When Hf(NMe2)4 adsorbed on AlN(10-10), with one OH on each top Al and one H on each top N (coverage 1.08 per nm², intact) is calculated with ωB97M-V//r2SCAN+rVV10 (remark: not checked against measurements; the surface is metastable, as it has a lower form; at best metastable, as a reacted form is lower in r2SCAN+rVV10), the E_ads (negative for stable adsorption) is -1.42 eV.